Within optB88-vdW//rev-vdW-DF2, the reaction Mo(CO)* → Mo* + CO* on Si-terminated Mo3Si(110) (remark: this method puts whole depositions too far uphill) is found to have a surface reaction energy ΔE, each adsorbate in its own cell of 0.13 eV.

Within optB88-vdW//rev-vdW-DF2, Ta(CH3O)3N* dissociation into Ta(CH3O)3* and N* on the N-terminated ε-TaN(10-11) surface (remark: this method puts whole depositions too far uphill) is found to have a surface reaction energy ΔE, each adsorbate in its own cell of 0.75 eV.

the reaction Al(acac)* → Al* + acac* on Al-terminated θ-CuAl2(001) (acac: acetylacetonate) was studied in optB88-vdW//rev-vdW-DF2 (remark: this method puts whole depositions too far uphill; the surface itself rearranges), where its surface reaction energy ΔE, each adsorbate in its own cell equals -0.34 eV.

Within rev-vdW-DF2, the reaction BH2OC(CH3)(CHC(CH3)(O))* → acac* + BH2* on Ru(10-11) (acac: acetylacetonate) (remark: not checked against measurements) is found to have a surface reaction energy ΔE, each adsorbate in its own cell of -0.39 eV.

the reaction Ti(N(CH3)2)2Cl* + AlH3Cl* → TiH(N(CH3)2)2Cl* + AlH2Cl* on Al-terminated Al3Ti(110) was studied in optB88-vdW//rev-vdW-DF2 (remark: this method puts whole depositions too far uphill), where its surface reaction energy ΔE, each adsorbate in its own cell equals -0.39 eV.

Within RPBE//rev-vdW-DF2, the reaction SiHOC(CH3)(CHC(CH3)(O))* → SiOC(CH3)(CHC(CH3)(O))* + H* on Mo(111) (remark: not checked against measurements) is found to have a surface reaction energy ΔE, each adsorbate in its own cell of -0.26 eV.

the reaction of Rh(acac)3* with O* on Rh(211) to give Rh(CH3C(O)CHC(CH2)O)(acac)2* and OH* (acac: acetylacetonate) was studied in optB88-vdW//rev-vdW-DF2 (remark: this method puts whole depositions too far uphill), where its surface reaction energy ΔE, each adsorbate in its own cell equals -1.78 eV.

Within optB88-vdW//r2SCAN+rVV10, the reaction O-H* + Hf(OtBu)4 → O-Hf(OtBu)3* + tBuOH (Hf(OtBu)4 = tetrakis(tert-butoxo)hafnium) on OH-covered Cu2O(100) (5.6 bridging OH per nm²), a model for native Cu oxide (supercell area of 1.43 nm²) (remark: not checked against measurements) is found to have an adsorbed-product state energy with respect to the isolated reactants of -1.92 eV, a reaction energy including product desorption, relative to the separated reactants of -1.07 eV, a reaction energy from the separated reactants to the separated products, with the surface annealed of -1.28 eV and a desorption energy E_des of the gas-phase product of 0.85 eV.

The reaction MoO2Cl2 → MoO2Cl* + Cl* at a full inhibitor layer of ethanethiol (bound by EtSH → C2H5S* + ½ H2; 5.0 per nm²), less one molecule per cell, on bare (100) face of TiN (supercell area of 1.78 nm²) was studied in rev-vdW-DF2//r2SCAN+rVV10 (remark: not checked against measurements; its electronic state is in doubt; other bonds change too; the inhibitors move aside, over an unknown barrier), where its adsorbed-product state energy with respect to the isolated reactants equals -2.53 eV.

Within r2SCAN+rVV10//rev-vdW-DF2, the reaction TiCl* → Ti* + Cl* on Si-terminated TiSi(210) (axes b < c < a) (remark: this method puts whole depositions too far uphill) is found to have a surface reaction energy ΔE, each adsorbate in its own cell of 1.16 eV.

the reaction CoCp2* + H* → Co(Cp)* + CpH* on Al/Co-terminated CoAl(110) was studied in r2SCAN+rVV10//rev-vdW-DF2 (remark: this method puts whole depositions too far uphill; the program warned about an electronic state; the energy of spin polarization is rev-vdW-DF2's; the slab's lower magnetic state isn't used), where its surface reaction energy ΔE, each adsorbate in its own cell equals -1.37 eV.

Within rev-vdW-DF2//r2SCAN+rVV10, the reaction BH2* → BH* + H* (decomposition of an adsorbed fragment; the group's H moves to a surface Si atom that is three or more bonds from its site, and its B atom bonds to a surface Si atom that is two bonds from its site) at neighbouring atoms of two dimers in one row (Si-BH2 and Si-H) on Si(001)-(2×1) with no spectator adsorbates around the reaction site (surface supercell of 2.36 nm²) (remark: not checked against measurements; a state with two lone dangling bonds may have a lower, spin-polarized form; the reference surface isn't in its lowest form; the surface rearranged as it relaxed) is found to have a net energy change on reaction, ΔE of -0.61 eV.

Within ωB97M-V//r2SCAN+rVV10, the reaction O-H* + RuCpEt(CO)2 → O-RuEt(CO)2* + CpH (RuCpEt(CO)2 = dicarbonyl(cyclopentadienyl)(ethyl)ruthenium) on a-TiO2 with an OH site density of 4.1 sites/nm² (supercell area of 1.46 nm²) (remark: not checked against measurements; one patch of a glass that a learned potential made) is found to have an adsorbed-product state energy with respect to the isolated reactants of -0.09 eV, a reaction energy including product desorption, relative to the separated reactants of 1.14 eV, a reaction energy from the separated reactants to the separated products, with the surface annealed of 0.77 eV and a desorption energy E_des of the gas-phase product of 1.23 eV.

The reaction Si-O + H2 → Si-H + H-O of one molecule with one Si-O bond in a-SiO2 (attack on Si bonded to 4 O, cleaving one typical 1.63 Å bond to O that bridges 2 Si at 142°) was studied in r2SCAN on r2SCAN+rVV10 geometries (remark: the same calculation in r2SCAN+rVV10 missed its lab check on reaction energies; a learned potential made the glass), where its ΔE_rxn (vs. free molecule + empty glass, negative = favourable) equals 1.49 eV.

Within RPBE//rev-vdW-DF2, the formation of CH3C(O)CHC(CH2)O* + OH* from acac* + O* on the Pt(111) facet (acac: acetylacetonate) (remark: not checked against measurements) is found to have a surface reaction energy ΔE, each adsorbate in its own cell of -0.21 eV.

The reaction O-HfCl3* + H2O → O-HfCl2(OH)* + HCl (co-reactant's ligand exchange; following O-H* + HfCl4 → O-HfCl3* + HCl; the grafted Hf is bonded to two O and one OH of the surface) on monoclinic ZrO2(001) ALD starting surface with 7.5 bridging hydroxyls (OH) per nm² (surface supercell of 1.07 nm²) was studied in r2SCAN+rVV10 (remark: not checked against measurements; other bonds change too), where its E_rxn (separated products vs. separated reactants) equals -0.04 eV, its reaction energy to the adsorbed product state, referenced to the separated reactants, before desorption equals -0.64 eV and its desorption energy E_des (gaseous product) equals 0.60 eV.

Within r2SCAN+rVV10, the reaction MoOF4 → MoF4* + O* at a full inhibitor layer of acetic acid (bound by AcOH → C2H3O2* + ½ H2; 7.4 per nm²) on pristine W(110) (supercell area of 1.48 nm²) (remark: not checked against measurements; the inhibitors move aside, over an unknown barrier) is found to have an adsorbed-product state energy with respect to the isolated reactants of -1.33 eV.

NO* → N* + O* on the Si-terminated (011) facet of RhSi (MnP structure type, axes b < a < c) was studied in optB88-vdW//rev-vdW-DF2 (remark: not checked against measurements), where its surface reaction energy ΔE, each adsorbate in its own cell equals -1.19 eV.

Within rev-vdW-DF2, SiH3OC(CH3)(CHC(CH3)(O))(a) → SiH2OC(CH3)(CHC(CH3)(O))(a) + H(a) on NiSi (111) with Ni/Si termination (remark: not checked against measurements; a lower, chelated state may have been missed) is found to have a surface reaction energy ΔE, each adsorbate in its own cell of -1.20 eV.

Within optB88-vdW//r2SCAN+rVV10, the reaction [C2H5O]* + Hf(NMe2)4 → NMe2* + [C2H5O]Hf(NMe2)3 (Hf(NMe2)4 = tetrakis(dimethylamido)hafnium) at a full inhibitor layer of ethanol (bound by EtOH → C2H5O* + ½ H2; 4.7 per nm²), less one molecule per cell, on pristine Cu(111) (supercell area of 1.48 nm²) (remark: not checked against measurements) is found to have a reaction energy including product desorption, relative to the separated reactants of -0.29 eV.

Within RPBE//rev-vdW-DF2, the splitting of adsorbed CN into C and N adatoms on Al/Rh-terminated RhAl(110) (remark: not checked against measurements) is found to have a surface reaction energy ΔE, each adsorbate in its own cell of 1.95 eV.

the reaction CH3NCCH2* → CH2CNCH2* + H* on Si-terminated CoSi2(111) was studied in RPBE//rev-vdW-DF2 (remark: not checked against measurements), where its surface reaction energy ΔE, each adsorbate in its own cell equals 1.20 eV.

the reaction SiBr2* → SiBr* + Br* on Si-terminated tetragonal WSi2(112) was studied in RPBE//rev-vdW-DF2 (remark: not checked against measurements), where its surface reaction energy ΔE, each adsorbate in its own cell equals -0.44 eV.

Within rev-vdW-DF2, the elementary step Al(C2H5)(CH3O)* + * → Al(C2H5)* + CH3O* on Al-terminated Al3Ta(110) (remark: this method puts whole depositions too far uphill) is found to have a surface reaction energy ΔE, each adsorbate in its own cell of 0.62 eV.